Formula; Space group; Functional; Permittivity at 633 nm (ε1); Permittivity at 633 nm (ε2)
CaYCuGa; F-43m, no. 216; DFT (r2SCAN); 3.8; 13
Mg8Ag6Zn; R-3, no. 148; DFT (r2SCAN); -14; 11
Y3Pt4Si4; Immm; DFT (r2SCAN); -1.2; 10
HfNbNi2Si4; P4mm; DFT (r2SCAN); 6.4; 24